Simulation summary

| compound | symmetry | theory | result |
|---|---|---|---|
| Cs3Nb2S11 | P21/c, #14 | r2SCAN+rVV10 | average Bader charge of Cs 0.84 e; average Bader charge of Nb 1.94 e; average Bader charge of S -0.58 e |
| GdOs2Si2 | I4/mmm, #139 | DFT (r2SCAN) | average Bader charge of Gd 1.68 e; average Bader charge of Os -1.50 e; average Bader charge of Si 0.66 e |
| Rb2Tl3GaBr6 | C2/m | r2SCAN+rVV10 | average Bader charge of Rb 0.83 e; average Bader charge of Tl 0.67 e; average Bader charge of Ga 0.67 e; average Bader charge of Br -0.72 e |
| PdPt3 | Cmmm, #65 | DFT (r2SCAN) | average Bader charge of Pd 0.16 e; average Bader charge of Pt -0.05 e |